interstitial hydrogen close to the interface of SiO2 with the (001) face of silicon (model 3), distance to interface 1 = 1.3 Å, in a-SiO2, CN(Si) = 1 at q = +1, CN(Si) = 1 at q = -1 | hybrid DFT (HSE06) (remark: one site in one model) | integrated spin density in charge state +1 0.00 Bohr magnetons | shortest bond distance from the H atom, to a neighbouring Si, charge state +1 1.465 Å | atomic charge of H in the intrinsic atomic orbital basis, charge state +1 -0.10 e